[r2SCAN] rhombohedral BiCd₂GaO₆ (bismuth cadmium gallium oxide) (space group R3): ΔEf = -1.37 eV/atom